Computed values

formula; case; theory; absorption coefficient at 589 nm on HSE06's bands [per μm]; electronic permittivity by independent particles on HSE06's bands; Abbe number on HSE06's bands
perovskite LaScO₃; wavelength: 589; HSE06 with independent particles; 0; 4.05; 42.8
rhombohedral perovskite LaGaO₃; wavelength: 589; HSE06 with independent particles; 0; 4.09; 46.7